Simulation summary

Calculations on the NaₓAg₁₋ₓTaO₃ (x = 0.5)/NaTaO₃ heterojunction, strained to SrTiO₃ (001) with a dielectric-dependent hybrid + SOC yield a barrier height for holes going from the first layer to the second layer of 0.858 eV, a theoretical energy gap of the first layer of 3.477 eV and a theoretical energy gap of the second layer of 4.452 eV.
With r2SCAN with HSE06 band edges, we obtain for a Zr₃Si₂/diamond (110) stack (remark: this method failed its lab check) an electron injection barrier of 4.22 eV and a hole injection barrier of 1.07 eV.
Calculations on Hf (101̄0) (P6₃/mmc) grown on BN (110) (F4̄3m) with r2SCAN+rVV10 (remark: this method failed a lab check: work of separation) yield a work of separation per unit area of 2.62 J/m2.
Calculations on a Cu/ZnS (110) stack with DFT (r2SCAN) yield an interface energy per unit area of 1.20 J/m2.